Relaxed structures from a DFT study of interstitial H in amorphous In-Sn oxide (In:Sn = 9:1)

They can include metastable forms and reference structures, such as a clean host or a free molecule. Learned potentials proposed many of the starting structures, and made any amorphous part.

A periodic cell (HIn54O93Sn6, charge +1), relaxed in r2SCAN:
154
Lattice="12.6583 0 0 0 12.6583 0 0 0 12.6583" pbc="T T T"
O 9.742 3.373 0.056
O 6.492 9.113 0.112
O 10.073 9.253 0.098
O 2.479 12.647 0.07
O 11.16 6.337 0.264
O 3.7 9.964 0.348
In 8.207 10.3 0.324
O 3.1 3.29 0.422
Sn 5.098 3.102 0.612
O 8.898 12.195 0.675
O 3.857 6.385 0.934
In 4.316 12.001 1.027
In 11.152 0.399 1.051
O 7.279 3.06 1.127
In 9.339 7.47 1.071
O 5.304 1.211 1.194
In 1.873 1.711 1.216
In 7.408 0.888 1.255
In 2.207 5.015 1.331
In 11.877 9.527 1.383
In 2.699 8.264 1.495
O 1.301 9.946 1.607
O 0.97 6.753 1.751
O 6.626 6.864 1.965
In 9.319 3.615 2.064
O 11.634 4.031 2.132
O 8.316 9.081 2.146
O 6.029 11.249 2.052
In 6.058 9.094 2.225
O 11.588 11.37 2.197
Sn 11.784 6.091 2.291
O 0.247 1.037 2.413
O 9.901 1.562 2.354
O 9.566 5.802 2.356
O 4.998 4.052 2.493
O 11.053 8.024 2.53
O 2.928 0.149 2.552
O 1.69 3.371 2.666
In 0.969 11.734 2.759
In 4.739 6.202 2.863
O 4.218 8.348 2.993
O 7.054 1.086 3.34
O 2.784 5.784 3.638
In 7.94 6.189 3.634
In 12.487 2.653 3.729
In 6.276 2.939 3.771
O 8.145 4.051 3.794
In 9.639 0.529 4.149
In 8.727 9.591 4.146
In 6.394 11.888 4.074
O 12.136 6.115 4.291
O 6.568 9.542 4.3
In 2.907 3.822 4.394
O 8.41 11.598 4.353
O 6.051 6.167 4.463
In 3.254 0.349 4.593
O 4.308 2.252 4.586
H 11.241 4.898 4.641
O 0.636 8.644 4.642
O 1.583 11.781 4.685
O 9.001 7.548 4.836
In 11.291 7.972 4.827
O 11.585 0.969 4.851
O 11 3.98 4.985
In 1.813 6.993 5.019
O 10.583 9.914 4.959
O 4.668 11.522 5.154
O 1.143 3.2 5.347
O 8.654 1.707 5.485
In 5.11 9.012 5.613
In 9.03 3.68 5.772
In 1.333 10.144 5.843
O 6.374 3.572 5.891
O 3.907 5.092 6.048
O 3.075 8.56 5.972
Sn 5.895 5.52 6.325
O 8.094 5.443 6.575
O 3.222 0.934 6.651
In 4.987 2.247 6.699
In 12.559 4.293 6.685
O 12.384 11.253 6.734
Sn 11.726 0.608 6.822
O 1.154 6.139 6.81
O 6.218 7.513 6.803
O 6.212 0.568 6.888
In 8.724 7.471 6.994
O 10.882 7.991 7.011
In 10.533 10.254 7.056
O 9.95 12.38 7.146
O 11.529 2.525 7.287
O 8.545 9.586 7.349
In 8.24 0.957 7.383
In 4.497 11.926 7.356
O 4.946 9.874 7.549
O 2.496 10.972 7.522
O 8.858 2.995 7.82
In 2.916 5.241 7.873
O 11.248 5.268 8.061
O 1.011 8.912 8.055
Sn 3.087 9.085 8.089
In 2.147 1.894 8.17
O 3.954 3.171 8.226
O 1.349 3.842 8.234
In 12.361 7.132 8.323
O 0.441 0.571 8.358
O 5.783 5.308 8.423
O 3.707 7.207 8.496
In 7.766 4.582 8.621
In 0.664 11.042 8.694
In 10.641 3.334 9.033
O 8.093 6.867 8.966
In 5.947 7.471 8.953
In 7.781 10.497 8.991
O 4.383 0.368 9.145
O 11.305 10.485 9.125
O 7.756 12.571 9.226
O 6.827 2.992 9.764
O 6.382 9.335 9.778
O 10.543 1.339 9.874
O 0.956 6.475 9.946
In 4.912 3.817 10.046
O 3.236 5.04 10.122
O 3.192 9.409 10.139
O 9.153 4.535 10.227
In 6.129 0.816 10.346
O 1.815 1.973 10.296
O 11.051 7.83 10.29
In 1.328 4.172 10.383
O 12.053 3.497 10.519
In 9.454 6.574 10.541
O 1.347 11.76 10.526
In 12.516 0.959 10.601
In 3.038 7.12 10.594
O 8.902 10.601 10.803
In 9.298 0.117 10.949
In 3.221 0.484 10.878
O 5.1 7.354 10.959
Sn 10.875 9.928 10.965
O 4.719 2.126 11.322
In 5.053 9.751 11.315
O 5.142 11.888 11.563
O 7.707 1.262 11.711
In 7.93 3.418 11.674
O 11.196 11.985 11.701
In 0.102 7.074 11.801
In 1.86 10.257 11.934
O 5.922 4.544 11.979
O 12.549 9.395 11.956
O 8.211 6.686 12.168
O 1.995 7.959 12.159
O 0.858 4.923 12.335
O 12.512 1.714 12.615
In 11.745 3.742 12.574
In 6.125 6.619 12.581

A periodic cell (HIn54O93Sn6, charge +1), relaxed in r2SCAN:
154
Lattice="12.6583 0 0 0 12.6583 0 0 0 12.6583" pbc="T T T"
O 2.654 0.039 0.008
O 9.765 3.436 0.062
O 6.44 8.913 0.146
O 10.004 9.318 0.077
In 7.969 10.409 0.198
O 11.171 6.41 0.268
O 3.718 10.036 0.269
O 3.13 3.27 0.417
Sn 5.128 3.106 0.644
O 8.928 12.186 0.682
O 3.852 6.373 0.931
In 11.138 0.397 1.042
In 4.416 11.991 1.02
O 5.396 1.197 1.135
In 9.304 7.543 1.059
In 7.521 0.952 1.248
In 1.931 1.685 1.235
O 7.298 3.115 1.151
In 2.209 5.008 1.324
In 11.837 9.571 1.337
In 2.685 8.272 1.48
O 1.299 9.968 1.557
O 0.999 6.755 1.791
O 6.634 6.817 1.995
In 9.343 3.675 2.062
O 11.654 4.063 2.137
O 8.28 9.143 2.108
O 6.005 11.172 2.119
O 11.605 11.393 2.201
O 9.865 1.583 2.326
Sn 11.778 6.141 2.276
In 6.064 9.036 2.263
O 0.28 1.038 2.406
O 9.576 5.855 2.35
O 2.97 0.122 2.544
O 4.984 4.017 2.534
O 11.051 8.077 2.523
O 1.712 3.367 2.67
In 0.986 11.723 2.76
In 4.732 6.186 2.862
O 4.186 8.333 2.973
O 7.067 1.07 3.333
In 7.943 6.198 3.645
In 12.506 2.652 3.72
O 2.8 5.776 3.677
In 6.308 2.928 3.794
O 8.169 4.063 3.8
In 9.576 0.566 4.136
In 8.734 9.611 4.098
In 6.396 11.863 4.078
O 12.133 6.153 4.284
O 6.574 9.509 4.328
In 2.925 3.808 4.398
O 8.4 11.606 4.42
O 6.041 6.141 4.464
In 3.282 0.323 4.616
O 4.311 2.217 4.605
H 11.225 4.917 4.605
O 0.63 8.699 4.616
O 1.586 11.807 4.691
O 11.536 1.003 4.827
O 9 7.572 4.827
In 11.285 8.011 4.816
O 10.57 9.945 4.949
O 11.008 4.002 4.963
In 1.792 7.04 4.969
O 4.699 11.525 5.217
O 1.165 3.165 5.375
O 8.613 1.727 5.501
In 5.112 9.042 5.652
In 9.039 3.695 5.776
O 6.394 3.557 5.895
In 1.327 10.169 5.856
O 3.066 8.59 5.975
O 3.935 4.97 6.084
Sn 5.908 5.508 6.32
In 12.547 4.365 6.627
O 8.095 5.459 6.563
O 3.228 0.912 6.717
In 4.958 2.291 6.714
O 12.358 11.272 6.716
Sn 11.681 0.63 6.796
O 1.161 6.186 6.77
O 6.209 7.508 6.797
O 6.161 0.619 7.02
In 8.711 7.496 6.984
O 10.871 8.024 6.998
In 10.5 10.284 7.046
O 9.918 12.41 7.146
O 11.574 2.562 7.27
In 8.211 1 7.419
O 8.523 9.605 7.355
In 4.501 11.938 7.446
O 2.484 10.989 7.541
O 4.942 9.873 7.589
O 8.876 3.024 7.817
In 2.921 5.283 7.866
In 1.986 1.99 8.017
O 11.249 5.307 8.027
O 0.998 8.937 8.065
Sn 3.073 9.104 8.103
O 1.319 3.943 8.199
O 0.406 0.581 8.319
O 3.907 3.067 8.301
In 12.35 7.167 8.306
O 5.76 5.292 8.395
O 3.69 7.221 8.489
In 7.774 4.608 8.628
In 0.634 11.07 8.686
In 5.939 7.449 8.936
In 10.659 3.374 9.012
O 8.091 6.858 8.955
In 7.741 10.528 8.985
O 11.288 10.506 9.118
O 7.777 12.6 9.246
O 4.515 12.517 9.482
O 10.547 1.368 9.83
O 6.858 3.071 9.799
O 6.429 9.275 9.785
O 0.957 6.5 9.933
In 4.919 3.789 10.053
O 3.24 5.035 10.106
O 1.73 2.045 10.191
O 9.199 4.564 10.21
O 3.205 9.414 10.151
O 11.046 7.847 10.272
In 1.303 4.237 10.354
In 6.188 0.657 10.549
O 12.043 3.537 10.522
In 9.45 6.598 10.543
O 1.317 11.815 10.523
In 12.479 0.981 10.587
In 3.046 7.114 10.601
In 3.106 0.638 10.772
O 8.89 10.627 10.768
In 9.319 0.137 10.923
O 5.1 7.306 10.929
Sn 10.837 9.943 10.957
O 4.733 2.046 11.283
In 5.107 9.709 11.312
O 7.813 1.355 11.726
In 7.955 3.495 11.673
O 11.198 12.013 11.682
In 0.089 7.116 11.774
O 12.537 9.422 11.924
In 1.869 10.273 11.889
O 6.036 11.59 11.883
O 5.887 4.536 12.003
O 8.225 6.612 12.184
O 1.992 7.975 12.153
O 0.866 4.948 12.332
O 12.532 1.709 12.611
In 11.774 3.741 12.584
In 6.131 6.633 12.587

A periodic cell (HIn54O93Sn6, charge +1), relaxed in HSE06:
154
Lattice="12.6583 0 0 0 12.6583 0 0 0 12.6583" pbc="T T T"
O 2.499 0.046 0.079
O 9.742 3.45 0.052
O 6.5 9.159 0.114
O 10.089 9.286 0.113
O 11.191 6.382 0.291
O 3.678 9.979 0.31
In 8.223 10.307 0.336
O 3.125 3.283 0.443
Sn 5.118 3.11 0.607
O 8.877 12.203 0.692
O 3.831 6.364 0.943
In 4.318 12.013 1.007
In 11.159 0.404 1.057
O 7.298 3.056 1.089
In 9.374 7.49 1.064
In 7.412 0.911 1.239
O 5.324 1.215 1.157
In 1.912 1.727 1.256
In 2.202 5.011 1.304
In 11.901 9.535 1.38
In 2.692 8.251 1.476
O 1.314 9.932 1.618
O 0.992 6.726 1.791
O 6.607 6.87 1.951
In 9.325 3.637 2.054
O 11.632 4.05 2.129
O 8.313 9.074 2.146
O 5.979 11.236 2.061
In 6.053 9.095 2.218
O 11.643 11.386 2.166
O 9.551 5.827 2.34
Sn 11.793 6.107 2.297
O 0.28 1.055 2.423
O 9.925 1.583 2.355
O 5.044 4.059 2.472
O 11.08 8.046 2.531
O 2.952 0.164 2.56
O 1.697 3.404 2.664
In 1.01 11.743 2.737
In 4.737 6.205 2.853
O 4.218 8.342 2.933
O 7.034 1.109 3.322
In 7.937 6.201 3.618
In 12.475 2.663 3.72
O 2.82 5.808 3.703
In 6.271 2.956 3.775
O 8.15 4.06 3.78
In 6.407 11.895 4.029
In 9.631 0.56 4.148
In 8.725 9.593 4.136
O 12.044 6.11 4.29
O 6.563 9.556 4.3
O 8.424 11.608 4.272
In 2.883 3.845 4.404
O 6.057 6.167 4.455
In 3.269 0.358 4.6
O 4.282 2.286 4.591
H 11.216 4.892 4.649
O 0.648 8.614 4.731
O 1.63 11.748 4.656
O 8.971 7.558 4.841
In 11.295 7.972 4.837
O 11.569 0.978 4.866
O 10.984 3.972 4.995
O 10.56 9.892 4.985
In 1.902 7.032 5.077
O 4.724 11.607 5.176
O 1.119 3.225 5.321
O 8.643 1.705 5.496
In 5.167 9.04 5.668
In 9.017 3.68 5.761
O 6.367 3.589 5.875
In 1.334 10.163 5.857
O 3.133 8.591 5.984
O 3.931 5.09 6.083
Sn 5.908 5.533 6.318
O 8.096 5.443 6.582
O 3.216 0.957 6.655
In 4.974 2.285 6.694
In 12.567 4.286 6.684
O 12.379 11.261 6.735
Sn 11.716 0.612 6.83
O 1.184 6.133 6.811
O 6.218 7.517 6.817
O 6.199 0.64 6.981
In 8.737 7.474 6.992
O 10.887 7.985 7.02
In 10.538 10.255 7.071
O 9.95 12.389 7.165
O 11.553 2.521 7.307
In 8.239 0.968 7.399
O 8.566 9.582 7.388
In 4.498 11.97 7.368
O 2.497 10.978 7.525
O 4.946 9.926 7.56
O 8.87 3 7.815
In 2.932 5.239 7.887
O 11.289 5.267 8.053
O 1.038 8.918 8.056
Sn 3.104 9.105 8.096
In 2.146 1.893 8.183
O 3.959 3.167 8.243
O 1.368 3.84 8.224
In 12.393 7.127 8.292
O 0.443 0.565 8.352
O 5.8 5.311 8.413
O 3.716 7.226 8.505
In 7.77 4.578 8.613
In 0.669 11.052 8.693
In 10.652 3.342 9.03
O 8.095 6.876 8.953
In 5.954 7.456 8.967
In 7.783 10.481 9.016
O 11.329 10.47 9.134
O 4.364 0.362 9.174
O 7.753 12.552 9.232
O 6.833 3.013 9.773
O 6.365 9.329 9.769
O 10.557 1.353 9.89
O 0.954 6.482 9.935
In 4.918 3.822 10.048
O 3.233 5.041 10.116
O 3.205 9.402 10.14
O 9.151 4.555 10.208
In 6.126 0.812 10.348
O 1.792 1.976 10.293
O 11.035 7.835 10.322
In 1.312 4.188 10.363
O 12.043 3.529 10.521
In 9.437 6.589 10.526
O 1.349 11.752 10.533
In 12.514 0.951 10.612
In 3.052 7.118 10.592
O 8.917 10.598 10.804
In 9.304 0.112 10.926
In 3.217 0.52 10.893
O 5.111 7.34 10.972
Sn 10.883 9.934 10.973
O 4.731 2.139 11.313
In 5.065 9.768 11.317
O 5.152 11.893 11.562
O 7.73 1.26 11.683
In 7.946 3.407 11.656
O 11.178 11.986 11.697
In 0.089 7.077 11.772
In 1.869 10.219 11.89
O 5.93 4.547 11.982
O 12.555 9.4 11.955
O 1.985 7.935 12.145
O 8.226 6.744 12.163
O 0.853 4.916 12.322
O 12.479 1.707 12.615
In 11.752 3.73 12.576
In 6.153 6.611 12.576

A periodic cell (HIn54O93Sn6, charge +1), relaxed in r2SCAN:
154
Lattice="12.6583 0 0 0 12.6583 0 0 0 12.6583" pbc="T T T"
O 2.513 0.066 0.056
O 9.759 3.346 0.099
O 6.465 9.116 0.137
O 10.054 9.289 0.171
O 11.167 6.337 0.328
O 3.105 3.305 0.433
O 3.663 9.997 0.391
In 8.167 10.314 0.373
Sn 5.104 3.093 0.602
O 8.862 12.194 0.711
O 3.84 6.433 0.945
In 11.149 0.478 1.024
In 4.32 12.049 1.028
In 9.352 7.458 1.094
O 5.367 1.224 1.239
In 1.858 1.757 1.23
O 7.303 3.075 1.178
In 2.216 5.038 1.345
In 7.482 0.934 1.393
In 2.664 8.302 1.522
In 11.806 9.622 1.472
O 1.224 10.046 1.648
O 0.964 6.786 1.761
O 6.614 6.867 1.993
In 9.383 3.588 2.131
O 11.646 4.053 2.124
O 5.992 11.258 2.092
O 8.285 9.05 2.174
In 6.032 9.105 2.247
O 0.207 1.086 2.419
O 9.86 1.477 2.408
O 4.956 4.101 2.442
O 9.583 5.806 2.405
Sn 11.796 6.093 2.397
O 11.445 11.478 2.379
O 2.907 0.202 2.561
O 11.045 8.05 2.582
O 1.669 3.414 2.693
In 0.951 11.809 2.819
In 4.722 6.239 2.877
O 4.193 8.377 3.028
O 6.961 1.175 3.513
O 2.784 5.835 3.667
In 7.963 6.164 3.67
In 12.45 2.705 3.791
In 6.18 3.067 3.768
O 8.148 4.01 3.818
In 10.09 0.034 4.016
O 8.397 11.599 4.104
In 6.351 11.894 4.1
In 8.657 9.563 4.184
O 6.525 9.559 4.346
In 2.862 3.883 4.437
O 12.313 6.249 4.353
O 6.064 6.043 4.451
In 3.248 0.422 4.605
H 8.039 1.398 4.632
O 4.266 2.322 4.611
O 0.617 8.805 4.619
O 1.577 11.869 4.735
In 11.299 8.06 4.833
O 11.741 0.859 4.903
O 11.04 3.89 4.92
O 9.012 7.555 4.866
In 1.695 7.057 4.965
O 10.513 10.019 4.979
O 4.618 11.55 5.168
O 8.798 1.502 5.292
O 1.17 3.178 5.413
In 5.066 8.983 5.639
In 9.165 3.605 5.694
O 6.397 3.527 5.925
In 1.378 10.213 5.872
O 3.029 8.581 5.998
O 3.931 5.074 6.077
Sn 5.916 5.487 6.345
In 12.448 4.393 6.531
O 8.132 5.396 6.565
O 3.218 0.949 6.687
In 4.967 2.254 6.727
O 6.235 0.564 6.802
O 1.133 6.195 6.804
O 6.197 7.482 6.797
O 12.381 11.231 6.79
Sn 11.743 0.599 6.882
In 8.77 7.423 7.019
O 10.91 8.025 7.012
In 10.534 10.243 7.117
O 9.95 12.375 7.135
O 11.589 2.529 7.299
In 8.232 0.903 7.351
O 8.552 9.558 7.386
In 4.492 11.931 7.364
O 4.94 9.875 7.557
O 2.498 10.985 7.575
O 8.882 2.906 7.705
In 2.876 5.279 7.858
O 11.195 5.3 8.036
In 2.047 1.997 8.088
O 1.013 8.919 8.136
Sn 3.083 9.089 8.124
O 3.914 3.18 8.238
O 1.274 3.934 8.212
In 12.383 7.127 8.332
O 0.456 0.561 8.387
O 5.816 5.282 8.439
O 3.708 7.212 8.521
In 7.793 4.502 8.57
In 0.66 11.027 8.745
In 10.678 3.336 9.008
O 8.097 6.846 8.964
In 5.951 7.443 8.966
In 7.775 10.47 9.028
O 4.469 0.347 9.161
O 11.286 10.514 9.188
O 7.768 12.552 9.223
O 6.836 2.965 9.746
O 6.365 9.313 9.798
O 10.568 1.337 9.867
In 4.919 3.82 10.031
O 0.941 6.502 9.987
O 3.239 5.053 10.127
O 1.813 2.01 10.249
O 9.158 4.494 10.199
O 3.195 9.422 10.17
O 11.021 7.84 10.347
In 6.162 0.805 10.394
In 1.321 4.208 10.375
O 12.039 3.55 10.532
In 9.443 6.544 10.536
In 12.537 0.99 10.614
In 3.034 7.123 10.631
O 1.338 11.786 10.56
In 3.222 0.529 10.837
O 8.893 10.605 10.844
In 9.305 0.125 10.953
O 5.101 7.338 10.979
Sn 10.852 9.914 11.016
O 4.731 2.133 11.331
In 5.036 9.757 11.339
O 5.158 11.883 11.596
O 7.738 1.277 11.738
In 7.949 3.415 11.7
O 11.188 12.019 11.767
In 0.098 7.098 11.866
O 5.95 4.532 11.982
O 12.518 9.431 12.034
In 1.837 10.29 11.967
O 8.223 6.673 12.185
O 1.982 8.008 12.179
O 0.88 4.956 12.341
O 12.536 1.77 12.613
In 11.744 3.815 12.583
In 6.13 6.615 12.603

A periodic cell (HIn54O93Sn6, charge +1), relaxed in r2SCAN:
154
Lattice="12.6583 0 0 0 12.6583 0 0 0 12.6583" pbc="T T T"
O 9.776 3.374 0.095
O 9.975 9.353 0.142
O 6.422 8.924 0.157
In 7.933 10.429 0.244
O 11.17 6.405 0.324
O 3.677 10.043 0.315
O 3.114 3.278 0.408
Sn 5.118 3.086 0.602
O 8.881 12.176 0.769
O 3.827 6.415 0.927
In 11.13 0.479 1.004
In 4.411 12.019 1.003
In 9.314 7.525 1.071
O 5.425 1.203 1.18
In 1.906 1.719 1.232
O 7.309 3.107 1.176
In 2.209 5.023 1.324
In 7.553 0.976 1.379
In 11.754 9.666 1.417
In 2.647 8.305 1.496
O 1.208 10.062 1.594
O 0.99 6.78 1.792
O 6.617 6.817 2.009
In 9.407 3.634 2.119
O 11.665 4.084 2.111
O 8.25 9.092 2.139
O 5.988 11.186 2.123
In 6.04 9.044 2.269
O 0.237 1.077 2.4
O 9.875 1.507 2.404
O 4.93 4.069 2.445
O 9.588 5.849 2.385
Sn 11.784 6.136 2.373
O 11.447 11.5 2.377
O 2.938 0.162 2.536
O 11.042 8.099 2.567
O 1.683 3.402 2.685
In 0.956 11.789 2.815
In 4.709 6.221 2.861
O 4.161 8.359 2.992
O 6.958 1.166 3.495
O 2.8 5.823 3.705
In 7.961 6.172 3.662
In 12.458 2.692 3.771
In 6.196 3.066 3.758
O 8.161 4.021 3.799
In 10.08 0.031 3.993
In 8.66 9.569 4.138
In 6.354 11.876 4.085
O 8.389 11.606 4.18
O 12.296 6.275 4.341
In 2.869 3.863 4.427
O 6.051 5.997 4.434
O 6.526 9.526 4.355
In 3.275 0.391 4.603
H 8.03 1.397 4.628
O 4.267 2.293 4.6
O 0.62 8.843 4.594
O 1.583 11.879 4.729
In 11.298 8.096 4.813
O 11.725 0.864 4.886
O 11.045 3.882 4.891
In 1.69 7.093 4.92
O 9.009 7.567 4.852
O 10.503 10.043 4.962
O 4.649 11.546 5.203
O 8.781 1.509 5.293
O 1.187 3.147 5.433
In 9.162 3.611 5.671
In 5.074 9.019 5.673
O 6.424 3.504 5.906
In 1.374 10.228 5.88
O 3.031 8.61 6
O 3.959 4.947 6.111
Sn 5.934 5.469 6.327
In 12.442 4.447 6.47
O 8.132 5.401 6.542
O 3.218 0.935 6.714
In 4.933 2.305 6.711
O 1.142 6.234 6.762
O 6.181 7.469 6.782
O 12.358 11.235 6.773
O 6.18 0.613 6.904
Sn 11.71 0.609 6.866
In 8.766 7.433 7.003
O 10.904 8.05 6.992
In 10.503 10.263 7.104
O 9.923 12.396 7.134
O 11.659 2.552 7.287
In 8.201 0.935 7.356
O 8.532 9.562 7.385
In 4.489 11.955 7.425
O 4.947 9.889 7.591
O 2.49 11 7.585
O 8.906 2.924 7.685
In 2.88 5.316 7.844
In 1.918 2.07 7.938
O 11.197 5.329 7.988
O 1.009 8.938 8.142
Sn 3.082 9.109 8.133
O 1.256 4.016 8.174
O 0.442 0.558 8.348
O 3.88 3.072 8.301
In 12.38 7.152 8.301
O 5.799 5.255 8.407
O 3.696 7.225 8.509
In 7.802 4.508 8.566
In 0.634 11.043 8.736
O 8.096 6.815 8.941
In 5.945 7.407 8.944
In 10.695 3.372 8.969
In 7.72 10.492 9.006
O 11.265 10.53 9.178
O 7.766 12.573 9.216
O 4.531 12.59 9.441
O 10.572 1.36 9.797
O 6.865 3.004 9.768
O 6.412 9.238 9.799
In 4.929 3.795 10.023
O 0.938 6.524 9.963
O 3.241 5.045 10.099
O 1.72 2.077 10.154
O 9.193 4.505 10.178
O 3.211 9.43 10.177
In 1.296 4.257 10.337
O 11.007 7.85 10.323
O 12.02 3.59 10.522
In 9.438 6.549 10.529
In 6.199 0.667 10.551
In 12.497 1.005 10.588
In 3.033 7.112 10.63
O 1.3 11.83 10.556
In 3.103 0.677 10.735
O 8.868 10.637 10.8
In 9.32 0.142 10.884
O 5.093 7.287 10.945
Sn 10.803 9.921 11
O 4.744 2.065 11.296
In 5.081 9.696 11.329
O 7.826 1.322 11.745
In 7.968 3.455 11.685
O 11.17 12.053 11.739
In 0.075 7.133 11.827
In 1.837 10.306 11.926
O 5.963 11.594 11.872
O 5.919 4.519 11.981
O 12.493 9.456 11.997
O 8.233 6.603 12.189
O 1.967 8.024 12.161
O 0.881 4.982 12.322
O 2.672 0.087 12.643
O 12.559 1.761 12.597
In 11.769 3.808 12.581
In 6.136 6.619 12.597

A periodic cell (HIn54O93Sn6, charge +1), relaxed in HSE06:
154
Lattice="12.6583 0 0 0 12.6583 0 0 0 12.6583" pbc="T T T"
O 2.532 0.116 0.049
O 9.751 3.443 0.084
O 6.472 9.148 0.127
O 10.065 9.318 0.182
O 3.64 10.002 0.335
O 3.129 3.296 0.434
O 11.204 6.388 0.353
In 8.178 10.319 0.379
Sn 5.121 3.099 0.589
O 8.834 12.194 0.756
O 3.825 6.407 0.939
In 11.163 0.466 1.022
In 4.314 12.048 1.001
O 7.312 3.057 1.127
In 9.385 7.476 1.081
O 5.365 1.225 1.207
In 1.895 1.764 1.254
In 2.215 5.031 1.3
In 7.458 0.943 1.353
In 2.659 8.288 1.487
In 11.83 9.625 1.46
O 1.237 10.029 1.648
O 1.006 6.762 1.796
O 6.594 6.866 1.97
In 9.387 3.618 2.107
O 11.647 4.08 2.111
O 5.947 11.24 2.087
O 8.278 9.041 2.171
In 6.028 9.098 2.228
O 11.492 11.483 2.341
O 0.242 1.099 2.417
O 9.913 1.515 2.391
O 5.002 4.102 2.42
O 9.578 5.833 2.393
Sn 11.818 6.115 2.381
O 2.922 0.2 2.556
O 11.07 8.067 2.576
O 1.682 3.442 2.667
In 0.974 11.809 2.795
In 4.715 6.238 2.86
O 4.191 8.369 2.953
O 6.959 1.178 3.484
In 7.949 6.176 3.638
O 2.821 5.846 3.727
In 12.438 2.712 3.763
In 6.18 3.063 3.76
O 8.148 4.022 3.788
In 10.04 0.113 4.009
In 6.36 11.886 4.048
O 8.405 11.599 4.108
In 8.65 9.561 4.17
O 12.297 6.26 4.335
O 6.512 9.561 4.336
In 2.849 3.889 4.426
O 6.063 6.062 4.44
In 3.258 0.422 4.598
H 8.003 1.41 4.636
O 4.249 2.334 4.596
O 0.609 8.79 4.675
O 1.608 11.843 4.703
In 11.291 8.052 4.829
O 11.713 0.853 4.904
O 11.031 3.859 4.926
O 8.98 7.553 4.862
In 1.692 7.061 4.962
O 10.485 9.976 4.997
O 4.668 11.627 5.176
O 8.76 1.515 5.288
O 1.148 3.192 5.362
In 9.149 3.617 5.674
In 5.098 8.986 5.669
O 6.397 3.535 5.89
In 1.38 10.223 5.871
O 3.057 8.595 5.989
O 3.962 5.014 6.104
Sn 5.927 5.489 6.326
In 12.453 4.358 6.519
O 8.129 5.393 6.566
O 3.214 0.966 6.679
In 4.952 2.291 6.705
O 1.157 6.172 6.784
O 6.183 7.475 6.8
O 12.371 11.227 6.785
O 6.221 0.631 6.887
Sn 11.738 0.591 6.878
In 8.779 7.423 7.009
O 10.911 8.007 7.011
In 10.533 10.238 7.116
O 9.946 12.385 7.142
O 11.612 2.51 7.311
In 8.227 0.909 7.359
O 8.571 9.548 7.418
In 4.488 11.963 7.364
O 4.929 9.91 7.545
O 2.493 10.982 7.567
O 8.893 2.907 7.687
In 2.892 5.267 7.851
O 11.235 5.283 8.007
In 2.054 1.978 8.103
O 1.029 8.915 8.126
Sn 3.091 9.093 8.106
O 1.302 3.916 8.191
O 3.926 3.151 8.259
In 12.418 7.103 8.273
O 0.458 0.544 8.372
O 5.831 5.274 8.419
O 3.71 7.217 8.51
In 7.793 4.488 8.553
In 0.659 11.021 8.733
O 8.094 6.858 8.944
In 10.691 3.34 8.995
In 5.952 7.425 8.964
In 7.778 10.449 9.046
O 4.449 0.312 9.191
O 11.297 10.494 9.19
O 7.769 12.528 9.22
O 6.845 2.976 9.75
O 6.344 9.305 9.773
O 10.591 1.349 9.873
In 4.925 3.819 10.025
O 0.932 6.502 9.956
O 3.234 5.048 10.106
O 1.785 2.005 10.245
O 9.152 4.51 10.166
O 3.204 9.403 10.153
In 1.303 4.22 10.343
In 6.16 0.79 10.387
O 10.991 7.84 10.388
O 12.022 3.601 10.524
In 9.413 6.553 10.518
In 12.539 0.958 10.616
In 3.045 7.116 10.609
O 1.328 11.768 10.557
In 3.22 0.565 10.845
O 8.902 10.601 10.843
In 9.317 0.117 10.908
O 5.109 7.317 10.974
Sn 10.851 9.909 11.017
O 4.75 2.138 11.315
In 5.047 9.769 11.326
O 5.189 11.879 11.601
O 7.767 1.262 11.699
In 7.96 3.398 11.671
In 0.078 7.096 11.811
O 11.161 12.016 11.759
In 1.842 10.238 11.904
O 5.958 4.531 11.973
O 12.52 9.431 12.021
O 1.968 7.974 12.148
O 8.234 6.717 12.181
O 0.873 4.951 12.317
O 12.506 1.756 12.599
In 11.756 3.793 12.577
In 6.148 6.603 12.589
